Computed values

4H-SiC (space group P63mc), O on C's site next to Sc on Si's site, in its lowest form at each charge
functional: DD-r2SCAN
remark: not checked against measurements
minimum principal component of the elastic dipole tensor for q = 0 (positive = expansive): 7.8 eV
P_2 (q = 0), elastic dipole tensor eigenvalue with P_1 ≤ P_2 ≤ P_3 (positive for expansion): 10.4 eV
maximum eigenvalue of the elastic dipole tensor P_ij for q = 0 (positive = expansive): 25.3 eV

bcc columbium, S_Nb center
functional: DFT (r2SCAN)
remark: the same calculation in PBEsol missed its lab check
algebraically smallest eigenvalue of P_ij, the elastic dipole tensor (positive if the crystal expands): -5.4 eV
intermediate eigenvalue of the elastic dipole tensor (positive for lattice expansion): -5.4 eV
maximum eigenvalue of the elastic dipole tensor P_ij (positive = expansive): -1.2 eV

hafnium zirconate (space group Pc, No. 7), V_O–La_Zr center, an ordered alloy, in its lowest form at each charge
functional: hybrid DFT (HSE06)
remark: not checked against measurements
lowest eigenvalue of the elastic dipole tensor in charge state +1, with the Fermi level at the VBM (positive for lattice expansion): 7.9 eV
intermediate principal double-force moment of the defect (elastic dipole, positive = expansive), charge +1, Fermi level at the top of the valence band: 11.9 eV
P_1 in the +1 charge state for E_F = E_v (elastic dipole principal values ordered P_1 ≥ P_2 ≥ P_3, positive for dilatation of the crystal): 13.5 eV

cubic boron monoarsenide (space group F-43m, No. 216), V_B–Ge_B center, in the lowest form on its migration path
functional: DFT (r2SCAN)
remark: not checked against measurements
lowest eigenvalue of the elastic dipole tensor in charge state -2, with the Fermi level at the VBM (positive for lattice expansion): 9.9 eV
intermediate principal double-force moment of the defect (elastic dipole, positive = expansive), charge -2, Fermi level at the top of the valence band: 12.6 eV
P_1 in the -2 charge state for E_F = E_v (elastic dipole principal values ordered P_1 ≥ P_2 ≥ P_3, positive for dilatation of the crystal): 13.5 eV